## Pb2Sn2TeS2Se (Cm)
DFT-r2SCAN results
maximum zone-centre phonon frequency ω_max of the modelled cell: 190.0 cm⁻¹
mixing energy relative to Pb2Sn2S3Se and Pb2Sn2Te3Se in the Cm structure: 13.51 meV atom⁻¹

## hafnium monosilicide (Cmcm, orthorhombic)
rSCAN results
near-Fermi-level density of states (DOS, window half-width ≈ 0.2 eV): 0.244 states/eV per atom
average Fermi velocity: 5.516 10⁵ m/s

## SbRh3 (Pm-3m, cubic)
r²SCAN+SOC results
near-Fermi-level density of states (DOS, window half-width ≈ 0.2 eV): 0.467 states/eV per atom
average Fermi velocity: 3.659 10⁵ m/s

## cesium sodium osmium oxide CsNaOsO4 (I-4, tetragonal), -1% (100) biaxial strain
DFT-HSE06 results
theoretical bandgap energy: 2.56 eV